Simulation summary

ZrSSe in P3m1 (lattice fixed to that of SnSSe) was studied in MACE-MPA-0+D3(BJ) (machine-learned potential), where its bulk modulus B$_0$ equals 29 GPa. Within DFT (PBEsol), AlGaInN$_3$ in Cmc2$_1$ (pressurized to 5 GPa) is found to have a cell length a of 3.226 Å, a b-axis lattice constant of 16.92 Å, a unit-cell parameter c of 5.259 Å, a theoretical density of 5.865 g/cm^3, a mean nearest-neighbor separation of 1.919 Å and a shortest center-to-vertex distance in the Al coordination polyhedron of 1.862 Å. In3GaTe4 in P3m1 was studied in MACE-MPA-0+D3(BJ) (machine-learned potential), where its elastic stiffness coefficient c$_{44}$ equals 8.26 GPa and its Poisson's ratio from the Hill-averaged bulk and shear moduli equals 0.271. Within DFT (PBEsol), Si$_3$Sb$_4$ in P6$_3$/m (+1.5% [1-100] uniaxial strain) is found to have an E(ε) − E(0) of 0.805 meV atom⁻¹ and a uniaxial normal stress (compression negative) of 0.576 GPa.